With PET-MAD-S 1.6 (machine-learned potential), we obtain for MoV2 (space group P-3m1) an incompressibility of 168 GPa. With DFT-PBEsol, we obtain for AlMg4 (space group Immm) a θD from elastic constants of 424.4 K. With DFT-PBEsol, we obtain for Mg2RbCsP2 (space group P4mm) an incompressibility of 24 GPa. With SOGGA, we obtain for Ga6HfTi (space group P4/mmm) (remark: doubtful) a density of states N(E) averaged over approximately EF ± 0.2 eV of 0.522 states/eV per atom. With Stillinger-Weber (force field), we obtain for Cd3Hg2Zn3S8 (space group P3m1) (-3% biaxial strain in the (0001) plane) a frequency of the lowest Γ-point optical mode (negative values denote imaginary frequencies) of 24.99 cm-1. With LAK, we obtain for IrCoCuAl3 (space group P4mm) a density of states N(E) averaged over approximately EF ± 0.4 eV of 0.209 states/eV per atom, a spin polarization ratio near the Fermi energy of -7.50 % and a maximum spin magnetic moment on a single atom of 0.903 μ_B. Calculations on TiSrF6 (space group R-3m) with DFT-PBEsol yield a Hill shear modulus of 18.39 GPa, a VRH-averaged elastic modulus E of 50.33 GPa, an elastic stiffness constant C11 of 90.90 GPa, an elastic stiffness constant C12 of 64.17 GPa and an elastic stiffness constant C13 of 35.01 GPa. With DFT-HSE06, we obtain for TiBaAs2 (space group P63/mmc) (in the BaHfAs2 lattice) (remark: without LO-TO splitting) a maximum zone-center phonon frequency (no LO-TO splitting) of 246 cm-1. Calculations on Sn2HgMgP4 (space group I-4) (uniaxially strained by -0.8% along [001]) with DFT-r2SCAN yield an E(ε) − E(0) of 0.257 meV/atom and a σ_uniaxial (tensile > 0) of -0.405 GPa. Calculations on Ni3Ti3GeSi2 (space group P-62m) with OFR2 yield a density of states N(E) averaged over approximately EF ± 0.2 eV of 0.584 states/eV per atom. With DFT-r2SCAN, we obtain for Sn4SSe2Te (space group P2/m) a density of 5.902 g/cm3, an average nearest-neighbor distance of 2.999 Å, a unit cell dimension a of 7.418 Å, a length of lattice vector b of 4.290 Å, a c of 7.432 Å and an angle β between the conventional lattice vectors a and c of 109.5 deg. Calculations on Sr5BaSe3Te3 (space group Cm) with DFT-PBEsol yield a volume per atom of 33.7 Å^3/atom. With PET-MAD-S 1.6 (machine-learned potential), we obtain for SnGa2ZnAs4 (space group I-42m) an elastic stiffness constant C44 of 47.83 GPa, a Voigt-Reuss-Hill Poisson ratio ν_VRH of 0.246, a polycrystalline longitudinal elastic wave velocity vl of 4.502 km s⁻¹, an aggregate shear-wave velocity VS of 2.612 km s⁻¹ and a θD from elastic constants of 298.9 K. With r²SCAN+D3(BJ), we obtain for BiScSb2Se2Te4 (space group Pm) a volume per atom of 30.9 Å^3/atom. Calculations on CuBa2Se3 (space group Immm) with MACE-MPA-0 (machine-learned potential) yield a Hill shear modulus of 13.92 GPa, a VRH-averaged elastic modulus E of 37.12 GPa, a Voigt-Reuss-Hill Poisson ratio ν_VRH of 0.334, a polycrystalline longitudinal elastic wave velocity vl of 3.299 km s⁻¹, an aggregate shear-wave velocity VS of 1.648 km s⁻¹ and a θD from elastic constants of 175.1 K. Calculations on Li5PS (space group P4/mmm) with PBEsol+D3(BJ) yield a volume per atom of 13.3 Å^3/atom.